| formula | symmetry | system | theory | distance between Mg and its nearest neighbor F in the +2 charge state [Å] |
|---|---|---|---|---|
| α-aluminium trifluoride | R-3c | magnesium in an interstitial position (Mg_i) | DD-RSH-CAM | 2.01 |
| CaF2 | Fm-3m | interstitial Mg | DD-RSH-CAM | 2.10 |